## BaGe₂Te₃ [#164]
PBEsol results
remark: doubtful
mean electronic relative permittivity: 20.25
long-wavelength refractive index (mean over directions): 4.500

## Ti₂SiO₆ [#5]
PBEsol results
transverse speed of sound in a polycrystal: 2.707 km/s
elastic Debye temperature: 340.6 K

## Sn₂Pb₃S₂Se₃ [#160]
r²SCAN results
formation energy: -0.57 eV per atom

## CdAgAsS₄ [#82]
MACE-MPA-0 (machine-learned potential) results
volume: 24.4 Å³ per atom

## MgCd2Hg2Se5 [I-4m2]
PET-OMat-S (machine-learned potential) results
volume: 29.6 Å³ per atom

## BeHg3Te2S2 [Cmm2]
HSE06 results
remark: doubtful: the cell and its end members may not have kept one structure
energy of mixing from BeHg3Te4 and BeHg3S4 in the P-43m structure: 33.31 meV/atom

## SrB₂SiS₆ [#1]
RPA@r²SCAN results
formation energy: -1.11 eV per atom

## Sn₃TaS₅Se₃ [#6]
r²SCAN+rVV10 results
lowest optical phonon at the zone centre (negative if imaginary): 37.73 cm⁻¹